Computed values

[LDA] Heusler LiNi2Ge in Fm-3m: density of states N(E) averaged over approximately EF ± 0.2 eV = 0.600 states/eV per atom, mean carrier speed at the Fermi energy = 4.970 10⁵ m/s
[PBE] Ru2Rh in P-3m1: density of states N(E) averaged over approximately EF ± 0.2 eV = 1.101 states/eV per atom, mean carrier speed at the Fermi energy = 5.171 10⁵ m/s
[rev-vdW-DF2] TaRuRhAl in P4mm: density of states N(E) averaged over approximately EF ± 0.2 eV = 0.600 states/eV per atom, mean carrier speed at the Fermi energy = 4.328 10⁵ m/s
[LDA] WMo in Cmmm: density of states N(E) averaged over approximately EF ± 0.2 eV = 0.547 states/eV per atom, mean carrier speed at the Fermi energy = 8.003 10⁵ m/s